Computed values

Calculations on the C11b MoSi2(110) / 4 atomic planes of bcc W(110) / C11b MoSi2(110) junction (bottom-to-top order, 4:10:4 commensurate interface supercell (surface cells per layer), max. strain 0.7%, layer-to-layer twist of close-packed rows 4°, then 4°) with r²SCAN (remark: an idealized interface) yield an interlayer spacing (between the lower MoSi2 and the W) of 2.32 Å, a shortest Si-W distance (between the lower MoSi2 and the W) of 2.60 Å and a shortest Mo-W distance (between the lower MoSi2 and the W) of 2.73 Å.